DFT results

PBE predicts that a nanosheet of Ge₂SSe (-1% biaxial strain in its plane) has a wavenumber of the lowest-lying optical phonon at the Brillouin zone centre (negative if imaginary) of 52.48 cm^-1.

MACE-MPA-0 (machine-learned potential) gives RuNiCu (I4mm) a wavenumber of the lowest-lying optical phonon at the Brillouin zone centre (negative if imaginary) of 137.3 cm^-1.

PET-OMAD-S (machine-learned potential) gives W₂MoSi₆ (C222) (-1% biaxial strain in the (010) plane) a wavenumber of the lowest-lying optical phonon at the Brillouin zone centre (negative if imaginary) of 147.7 cm^-1.

GFN1-xTB (tight binding) predicts that W2MoSnS8 (P-6m2) (remark: doubtful: it relaxed to a cell whose proportions differ from the given one's by over 8%) has a wavenumber of the lowest-lying optical phonon at the Brillouin zone centre (negative if imaginary) of 11.57 cm^-1.

optB88-vdW gives orthorhombic SiS₂ a wavenumber of the lowest-lying optical phonon at the Brillouin zone centre (negative if imaginary) of 85.83 cm^-1.

rev-vdW-DF2 predicts that MoSTe (R3m) (+3.6% biaxial strain in the (0001) plane) has a wavenumber of the lowest-lying optical phonon at the Brillouin zone centre (negative if imaginary) of 156.6 cm^-1.

Stillinger-Weber (force field) predicts that ZnTe (F-43m) (+2.4% biaxial strain in the (001) plane) has a wavenumber of the lowest-lying optical phonon at the Brillouin zone centre (negative if imaginary) of 271.8 cm^-1.

CHGNet 0.3.0 (machine-learned potential) predicts that AuCu3-type YSn₃ (-3.6% uniaxial strain along [111]) has a wavenumber of the lowest-lying optical phonon at the Brillouin zone centre (negative if imaginary) of -26.60 cm^-1.